[r2SCAN] AgIn5, (010) film, about 13 Å thick, with Cd for the outermost In (remark: doubtful): DOS near EF (about ±0.2 eV) = 0.403 states/eV per atom
[PBEsol] delta-Al₃Ni₂, Cr on the Al site (CrAl) (6-fold site), substituted fraction x = 1/18: energy of substitution = 2.39 eV
[r2SCAN] Sr2PdPt3Sb4 (P-4m2), neutral Sb-on-Sr antisite, 30-atom cell: DOS near EF (about ±0.4 eV) = 0.414 states/eV per atom
[HSE06] ordered TiIn₀.₅Ga₀.₅ (P4/mmm) (remark: doubtful: it includes the strain energy of another functional's geometry): heat of formation = -0.38 eV/atom
[r2SCAN] ordered Cd₀.₅Hg₀.₅Se₀.₂₅Te₀.₇₅ (Amm2), neutral Se antisite on the Hg site (SeHg), 32-atom cell, chemical potentials of the pure elements: formation enthalpy = 1.51 eV
[SevenNet-l3i5 (machine-learned potential)] Au₈Sb (I4/mmm): heat of formation = 0.03 eV/atom
[PBEsol] Sc₂ZrGa₂ (P4/mbm): heat of formation = -0.52 eV/atom
[HISS] ZrMoGe(010) (Pnma), d_slab = 7.1 Å (remark: doubtful: it includes the strain energy of another functional's geometry): specific surface energy = 2.56 J m⁻²